| Crystal | Space group | Case | Method | Result |
|---|---|---|---|---|
| Mn6AlGe | No. 123 | - | r²SCAN | heat of formation -0.17 eV/atom |
| Ba2MnNbS6 | No. 225 | - | r²SCAN | net magnetic moment μ 0.00 μ_B/atom |
| Nb4GaC3 | No. 194 | - | r²SCAN | L* (CIELAB colour) 81; a* 0.00; CIELAB yellow-blue coordinate b* 2; chroma in the CIE L*a*b* colour space 2 |
| PbSnO3 | No. 227 | tin-119 Mössbauer spectra | r²SCAN | tin isomer shift referenced to SnO2 or CaSnO3 0.12 mm/s; electric quadrupole splitting at the tin nucleus -0.53 mm/s; electric field gradient Vzz at Sn 6.37 ×10²¹ V/m²; (Vxx − Vyy)/Vzz at the Sn site 0.00 |
| Sc6Si2Bi | No. 71 | - | r²SCAN | scandium 3d occupation number per atom 1.9; EF-referenced center of mass of the occupied Sc 3d partial DOS -1.46 eV; silicon 3p occupation number per atom 3.3; EF-referenced center of mass of the occupied Si 3p partial DOS -2.98 eV; bismuth 6s occupation number per atom 1.6; EF-referenced center of mass of the occupied Bi 6s partial DOS -11.89 eV |
| Ni12Al3Sb | P4/mmm | - | r²SCAN | C11 292 GPa; C12 149 GPa; C13 155 GPa; C33 279 GPa; C44 134 GPa; C66 137 GPa |
| Cs3Ca2I2Cl5 | No. 139 | - | r2SCAN+rVV10 | average Bader volume of Cs 38.8 Å^3; average Bader volume of Ca 13.0 Å^3; average Bader volume of I 58.3 Å^3; average Bader volume of Cl 33.6 Å^3 |
| ZnGaAl | No. 12 | - | r²SCAN | plasma frequency ωp 9.44 eV; √⟨v_F²⟩ 13.2 ×10⁵ m/s; resistivity–mean free path product (ρλ) 7.78 ×10⁻¹⁶ Ω m²; lowest free-carrier plasma energy 8.56 eV; Drude plasma energy (maximum over directions) 10.81 eV; figure of merit ρλ along the optimal transport axis 6.18 ×10⁻¹⁶ Ω m² |
| Sr2AuZn2 | No. 12 | - | r²SCAN | density of states at the Fermi level 0.58 per eV per atom |
| K3Ta2AsSe11 | No. 9 | - | r2SCAN+rVV10 | DOS effective mass md* of the conduction band 2.6 m0; conduction-band effective DOS at 300 K 1.1e+20 per cm³; energy of the next conduction band above the lowest one 0.00 eV; mh 7.9 m0; m*_DOS,h 11 m0; effective density of states in the valence band at 300 K 9.3e+20 per cm³ |
| AgSbS3 | No. 148 | - | r2SCAN+rVV10 | C11 141 GPa; C12 57.6 GPa; C13 17.0 GPa; C33 41.6 GPa; C44 5.8 GPa; C14 0.1 GPa |
| ordered Hf0.5Ti0.5Mn | No. 225 | - | r²SCAN | ε1 at 633 nm 2.0; ε2 at 633 nm 7.8 |